Simulation summary

With r²SCAN, we obtain for the (110) surface of PdO2 in Pnnm (ending in O over O and 2 Pd, from the bulk band edges) an ionization energy of 7.76 eV.